Calculated properties

r²SCAN run on O vacancy with 2 N in place of 2 O beside it near the interface of Al2O3 on cation-terminated In0.5Ga0.5As(001), 0.1 Å into the In0.5Ga0.5As from interface 1, its upper cation-terminated (001) face against Al2O3 (remark: one site in one model; one charge is only metastable; the same calculation in HSE06 missed its lab check) finished: +1/0 trap level above the In0.5Ga0.5As valence band edge = -0.78 eV, 0/-1 trap level above the In0.5Ga0.5As valence band edge = 0.34 eV